Computed values

| Formula | System | Functional | Remark | Result |
|---|---|---|---|---|
| amorphous ternary oxide containing gallium and zinc in a mole ratio of 5 to 1 | Ga atom (bonded to 4 O; 3.74 Å from the defect) at an O vacancy holding one H (charge +1; as H on metal; the missing O was bonded to 3 Ga; nearest metals Ga at 1.8 Å, Ga at 2.1 Å, Ga at 2.9 Å, Ga at 3.1 Å and Ga at 3.7 Å) | r²SCAN | such values missed their lab check; a learned potential made the glass; includes a lasting rearrangement of the glass | nuclear quadrupole coupling constant C_Q of ⁷¹Ga 8.0 MHz; asymmetry parameter η of the electric field gradient tensor 0.84 |
| amorphous ternary oxide containing indium and gallium in a mole ratio of 1 to 5 | Ga atom (neighbours O at 1.90, 1.91, 1.93 and 1.94 Å; H at 1.71 Å; nearest metal Ga at 2.84 Å; 1.71 Å from the defect) at an O vacancy with one H 2.9 Å away (charge -1; as H on metal; the missing O was bonded to 4 Ga; the metals nearest to the vacant site are Ga at 1.4 Å, Ga at 1.5 Å, Ga at 2.4 Å, Ga at 3.5 Å and Ga at 3.8 Å) | r²SCAN | such values missed their lab check; a learned potential made the glass; metals trap two of the electrons, and in HSE06 such forms are almost never as stable as charge +1; the sign means little, as η is near 1 | nuclear quadrupole coupling constant C_Q of ⁷¹Ga -16.9 MHz; asymmetry parameter η of the electric field gradient tensor 0.90 |
| amorphous ternary oxide containing gallium and zinc in a mole ratio of 1 to 1 | Ga atom (bonded to 4 O; 3.66 Å from the defect) at interstitial H (charge -1; as H on metal; nearest metals Zn at 1.6 Å, Zn at 1.6 Å, Ga at 2.7 Å, Ga at 3.0 Å and Ga at 3.4 Å) | r²SCAN | such values missed their lab check; a learned potential made the glass; usually not the lowest form at this charge; includes a lasting rearrangement of the glass | nuclear quadrupole coupling constant C_Q of ⁷¹Ga -17.5 MHz; asymmetry parameter η of the electric field gradient tensor 0.82 |
| amorphous In-Ga-Zn-O (In:Ga:Zn = 2:3:1) | Ga atom (bonded to 5 O; 3.95 Å from the defect) (the higher in coupling of 2 such) at an O vacancy holding one H (charge +1; as H on metal; the missing O was bonded to 1 In, 1 Ga and 1 Zn; nearest metals In at 1.7 Å, Zn at 2.1 Å, Ga at 2.4 Å, In at 3.2 Å and In at 3.4 Å) | LAK on r2SCAN geometries | such values missed their lab check; a learned potential made the glass; includes a lasting rearrangement of the glass | nuclear quadrupole coupling constant C_Q of ⁷¹Ga 17.2 MHz |
| amorphous In-Ga-Zn-O (In:Ga:Zn = 1:4:1) | Ga atom (bonded to 5 O at 1.87 to 2.10 Å), defect-free, quenched sample 5 | r²SCAN | such values missed their lab check; a learned potential made the glass | nuclear quadrupole coupling constant C_Q of ⁷¹Ga 15.5 MHz; asymmetry parameter η of the electric field gradient tensor 0.84 |
| amorphous ternary oxide containing gallium and zinc in a mole ratio of 1 to 2 | Ga atom (bonded to 5 O; 2.47 Å from the defect) at interstitial H (charge +1; as a hydroxyl; nearest metals Ga at 2.5 Å, Zn at 2.6 Å, Zn at 2.7 Å, Ga at 2.8 Å and Zn at 3.0 Å) | r²SCAN | such values missed their lab check; a learned potential made the glass; includes a lasting rearrangement of the glass; the sign means little, as η is near 1 | nuclear quadrupole coupling constant C_Q of ⁷¹Ga 10.7 MHz; asymmetry parameter η of the electric field gradient tensor 0.98 |
| amorphous In-Ga-Zn-O (In:Ga:Zn = 3:1:1) | Ga atom (bonded to 5 O; 3.99 Å from the defect) at interstitial H (charge +1; as a hydroxyl; nearest metals In at 2.4 Å, Zn at 2.5 Å, Zn at 2.6 Å, In at 2.6 Å and In at 2.6 Å) | HSE06 on r2SCAN geometries | such values missed their lab check; a learned potential made the glass | nuclear quadrupole coupling constant C_Q of ⁷¹Ga 10.6 MHz |
| amorphous Ga2O3 | Ga atom (with a share of the trapped electrons; neighbours O at 1.86, 1.97 and 1.97 Å; nearest metal Ga at 2.62 Å; 1.56 Å from the defect) at an O vacancy (charge 0; the missing O was bonded to 3 Ga; nearest metals Ga at 1.6 Å, Ga at 1.7 Å, Ga at 1.8 Å, Ga at 3.2 Å and Ga at 3.4 Å) | LAK on r2SCAN geometries | such values missed their lab check; a learned potential made the glass | nuclear quadrupole coupling constant C_Q of ⁷¹Ga -23.2 MHz; asymmetry parameter η of the electric field gradient tensor 0.62 |
| amorphous ternary oxide containing gallium and zinc in a mole ratio of 2 to 1 | Ga atom (bonded to 4 O; 3.47 Å from the defect) at interstitial H (charge -1; as a hydroxyl; nearest metals Ga at 2.5 Å, Ga at 2.5 Å, Ga at 2.6 Å, Ga at 3.0 Å and Ga at 3.1 Å) | LAK on r2SCAN geometries | such values missed their lab check; a learned potential made the glass; metals trap two of the electrons; includes a lasting rearrangement of the glass; the sign means little, as η is near 1 | nuclear quadrupole coupling constant C_Q of ⁷¹Ga 14.3 MHz |
| amorphous In-Ga-Zn-O (In:Ga:Zn = 1:3:6) | Ga atom (bonded to 4 O at 1.83 to 1.94 Å), defect-free, quenched sample 8 | r²SCAN | such values missed their lab check; a learned potential made the glass | nuclear quadrupole coupling constant C_Q of ⁷¹Ga -10.8 MHz; asymmetry parameter η of the electric field gradient tensor 0.83 |
| amorphous In-Ga-Zn-O (In:Ga:Zn = 1:2:1) | Ga atom (bonded to 4 O; 3.74 Å from the defect) at interstitial H (charge -1; as H on metal; nearest metals Ga at 1.5 Å, Zn at 2.3 Å, Ga at 3.1 Å, Ga at 3.2 Å and Ga at 3.2 Å) | HSE06 on r2SCAN geometries | such values missed their lab check; a learned potential made the glass; usually not the lowest form at this charge | nuclear quadrupole coupling constant C_Q of ⁷¹Ga -22.4 MHz |
| amorphous InGaZnO4 | Ga atom (neighbours O at 1.86, 1.87, 1.91 and 2.19 Å; H at 1.66 Å; nearest metal Zn at 3.03 Å; 1.66 Å from the defect) at an O vacancy holding one H (charge -1; as H on metal; the missing O was bonded to 2 In and 1 Zn; nearest metals In at 1.8 Å, In at 1.9 Å, Zn at 2.2 Å, Ga at 2.8 Å and Ga at 3.0 Å) | r²SCAN | such values missed their lab check; a learned potential made the glass; the structure isn't a minimum in HSE06; it may ionize in a larger cell; metals trap two of the electrons, and in HSE06 such forms are almost never as stable as charge +1; the sign means little, as η is near 1 | nuclear quadrupole coupling constant C_Q of ⁷¹Ga 10.1 MHz; asymmetry parameter η of the electric field gradient tensor 0.94 |
| amorphous In-Ga-Zn oxide (In:Ga:Zn = 3:2:1) | Ga atom (bonded to 5 O; 2.56 Å from the defect) at an O vacancy with two H 2.1 and 4.1 Å away (charge +2; as one H on metal and a hydroxyl; the missing O was bonded to 1 In and 2 Ga; the metals nearest to the vacant site are Ga at 2.4 Å, In at 2.5 Å, Ga at 2.6 Å, In at 3.2 Å and In at 3.3 Å) | HSE06 on r2SCAN geometries | such values missed their lab check; a learned potential made the glass | nuclear quadrupole coupling constant C_Q of ⁷¹Ga 12.1 MHz |
| amorphous ternary oxide containing indium and gallium in a mole ratio of 1 to 2 | Ga atom (bonded to 5 O; 3.84 Å from the defect) at an O vacancy holding one H (charge +1; as H on metal; the missing O was bonded to 1 In and 3 Ga; nearest metals Ga at 1.9 Å, Ga at 1.9 Å, Ga at 2.2 Å, In at 2.3 Å and Ga at 3.4 Å) | HSE06 on r2SCAN geometries | such values missed their lab check; a learned potential made the glass; the sign means little, as η is near 1 | nuclear quadrupole coupling constant C_Q of ⁷¹Ga 17.4 MHz |
| amorphous In-Ga-Zn-O (In:Ga:Zn = 5:1:3) | Ga atom (bonded to 5 O; 3.05 Å from the defect) at interstitial H (charge -1; as a hydroxyl; nearest metals Zn at 2.5 Å, Zn at 2.8 Å, In at 2.8 Å, In at 2.8 Å and Zn at 2.8 Å) | r²SCAN | such values missed their lab check; a learned potential made the glass; it may ionize in a larger cell; metals trap two of the electrons, and in HSE06 such forms are almost never as stable as charge +1; includes a lasting rearrangement of the glass | nuclear quadrupole coupling constant C_Q of ⁷¹Ga -14.0 MHz; asymmetry parameter η of the electric field gradient tensor 0.72 |
| amorphous In-Ga-Zn-O (In:Ga:Zn = 4:1:1) | Ga atom (bonded to 5 O at 1.83 to 2.08 Å), defect-free, quenched sample 5 | HSE06 on r2SCAN geometries | such values missed their lab check; a learned potential made the glass | nuclear quadrupole coupling constant C_Q of ⁷¹Ga 15.8 MHz |